First-principles data

r²SCAN run on amorphous InGaZnO4, In atom (neighbours O at 2.12, 2.16, 2.17, 2.25, 2.38 and 2.39 Å; nearest metal Zn at 3.20 Å; 4.92 Å from the defect) at an O vacancy (charge +1; the missing O was bonded to 1 Ga and 3 Zn; nearest metals Zn at 1.8 Å, Zn at 1.9 Å, Zn at 2.6 Å, Ga at 3.0 Å and In at 3.4 Å) (remark: a learned potential made the glass; this form is never the stable one in HSE06) finished: spin-up minus spin-down s-electron count in the atomic PAW sphere = 0.002 electrons, p-projected spin density integrated over the atomic PAW sphere = 0.000 electrons, d contribution to the atomic spin moment inside the PAW sphere = 0.000 electrons
r²SCAN run on monoclinic HfO2 (P2_1/c), Hf-site Hg (Hg_Hf), in its lowest form at each charge (remark: not checked against measurements) finished: relaxation volume of the defect with charge -2, electron chemical potential at the VBM = 11.2 Å3, Ω_rel for q = -2 with EF at the conduction-band minimum = 9.5 Å3, slope of defect formation energy vs. (001) biaxial tensile strain, charge state -2, Fermi level at VBM = -239 meV/%, strain derivative of the defect formation energy under uniaxial tension along [100], charge state -2, Fermi level at the VBM = -128 meV/%
transition-state theory on HSE06-D3(BJ)//r2SCAN+rVV10 run on amorphous SiO2 with 4.1 OH per nm², MoO2Cl2 adsorbed on a full inhibitor layer of ethanol (bound by EtOH + OH* → C2H5O* + H2O; 3.4 per nm²), 1.45 nm² cell, gas at 10 Pa (remark: not checked against measurements; one patch of a glass that a learned potential made; the slab has a lower form; with estimated vibrations) finished: log10 of the equilibrium site occupancy (fraction of sites) by the intact molecule at 400 °C, neglecting reactions = -8.1
harmonic transition-state theory on r2SCAN+rVV10//rev-vdW-DF2 run on reaction Ru(C2H5)Cp(CO)2* → Ru(C2H4)Cp(CO)2* + H* on Ru(0001) precovered with 10.1 O per nm², 1.59 nm² cell (remark: the same calculation in rev-vdW-DF2 missed its lab check on clean surfaces' barriers; any barrier to entering the layer is left out; may be too fast, as any rise to the separated fragments isn't counted) finished: log10 of the reactive sticking coefficient at 300 °C, neglecting site blocking by the layer = -0.2
ωB97M-V//ωB97X-D3(BJ) run on WF2Cl⁻(g) → WFCl(g) + F⁻(g) (remark: not checked against measurements; a ground state's spin is unsure) finished: ΔE of dissociation at 0 K = 3.38 eV
transition-state theory on HSE06-D3(BJ)//r2SCAN+rVV10 run on amorphous TiO2 with 4.1 OH per 100 Å² of surface, MoCl5 adsorbed on a full inhibitor layer of aniline (bound by aniline + OH* → C6H6N* + H2O; 2.7 per nm²), less one molecule per cell,, 1.46 nm² cell (remark: not checked against measurements; one patch of a glass that a learned potential made; with estimated vibrations) finished: activation energy of non-dissociative desorption at 400 °C (Arrhenius) = 1.93 eV, lg(k_des/s⁻¹), molecular desorption, T = 250 °C = -0.1, lg(k_des/s⁻¹), molecular desorption, T = 400 °C = 4.1, lg(k_des/s⁻¹), molecular desorption, T = 550 °C = 6.7
rev-vdW-DF2 run on Si(001)-(2×1) surface terminated with hydrogen except at the reaction site, band of the bend of GeH bonded to two Si (the lower in wavenumber of 2 such; one mode per cell) at the reacting site after the step Cl* + H* → HCl(g) (with both atoms from the first of two neighbouring top atoms that aren't dimerised (SiH-Cl and GeH-H); each site atom also has an outer H), 2.4 nm² cell (remark: the product may have lower forms) finished: harmonic normal-mode frequency = 459 cm⁻¹
PBE0-D3(BJ)//ωB97X-D3(BJ) run on gaseous Ti(NH2)2, name: diamidotitanium (remark: not checked against measurements) finished: vertical ionization potential = 6.48 eV, adiabatic IE = 6.34 eV, vertical EA = 0.27 eV, AEA = 0.32 eV, vertical detachment energy of the anion = 0.34 eV
rev-vdW-DF2 run on Mo((CH3)3CN)2(N(CH3)2)2 adsorbed on Mo(110) precovered with 14.3 Zn per nm², 1.75 nm² cell finished: nearest surface Zn distance from adsorbate Mo = 3.12 Å, nearest surface Zn distance from adsorbate N = 2.12 Å, d_max(C-C) within the adsorbate = 1.54 Å, maximum Mo–N bond distance in the adsorbate = 2.18 Å, maximum C–N bond distance in the adsorbate = 1.48 Å